* tetragonal YCo4Sn2Ge4(001) surface [I-42m, no. 121], slab thickness = 12.5 Å: HSE12s work function 4.88 eV
* MgIn2As2, (10-10)-cut slab, film thickness ~10 Å, plane indexed on the ordered lattice, Tl replacing the outermost In atoms: HSE03 work function 4.55 eV
* monoclinic V2MnPd6(001) surface [C2/m, no. 12], slab thickness = 7.7 Å: TM work function 4.58 eV
* W3MoC4 [P-6m2], (11-20) surface, 4.3 Å film: DFT-r2SCAN work function 4.49 eV
* cubic PdNi4S8(001) surface [F-43m, no. 216], slab thickness = 14.2 Å: TASK work function 5.40 eV
* tetragonal PdNiCu(110) surface [I4mm, no. 107], slab thickness = 3.7 Å: DFT-HSE06 (remark: doubtful: the cells may be in different spin or electronic states, so their differences needn't come from the stated change) work function 4.73 eV
* SrRuNiSi2 [I-4m2], (100) surface, 6.0 Å film: DFT-PBEsol work function 3.88 eV
* AuCu2In4, (100)-cut slab, ≈11-Å-thick layer, indices in the ordered crystal's lattice basis: DFT-PBEsol work function 4.24 eV
* NiSe [P42/mnm], (100) surface, 9.6 Å film: DFT (LDA) work function 5.51 eV
* V4WRu, (110)-cut slab, ~8 Å thick: DFT (LDA) work function 4.95 eV
* YZnPS, neutral vacant Zn site (Va_Zn) in a sheet, periodic cell with 32 atoms: DFT-PBEsol (remark: doubtful) work function 6.48 eV
* trigonal Ni2AgIn(10-10) surface [P-3m1, no. 164], slab thickness = 5.8 Å: DFT-r2SCAN work function 4.19 eV
* cubic MgScCu2(110) surface [Fm-3m, no. 225], slab thickness = 8.9 Å: optB88-vdW work function 3.21 eV
* monoclinic TiNiCu2(010) surface [P2_1/m, no. 11], slab thickness = 3.8 Å: r2SCAN+rVV10 work function 4.41 eV
* monoclinic Sc6SiS5(010) surface [C2/m, no. 12], slab thickness = 11.0 Å: EV93 work function 2.54 eV
* monoclinic HfTi4C2N3(001) surface [C2/m, no. 12], slab thickness = 9.7 Å: DFT-PBEsol work function 3.81 eV